Calculations on 1L-CdI2/1L-MgPSe3 with HSE06 with r²SCAN's spin-orbit shift yield a calculated energy gap of MgPSe3 of 3.04 eV and a calculated energy gap of CdI2 of 3.12 eV.

With r²SCAN+rVV10 with HSE06 band edges, we obtain for the Ag2MoO4 (110)/InGaSb2 (100) [zincblende (110)] interface a VBO (Ag2MoO4 relative to InGaSb2) of -2.15 eV and a CBO (Ag2MoO4 relative to InGaSb2) of 1.23 eV.

With r²SCAN+rVV10 with HSE06 band edges, we obtain for Zr (10-10)/1L antimonene (remark: the sheet didn't stay whole; this method failed a lab check: a barrier's change between two contacts, against spectra) an electron injection barrier of 1.22 eV and a hole injection barrier of 0.254 eV.

With r²SCAN+rVV10, we obtain for TlSbTe2 (0001) covered by Sb (0001) (remark: this method failed a lab check: work of separation) a W_sep of 0.415 J m-2.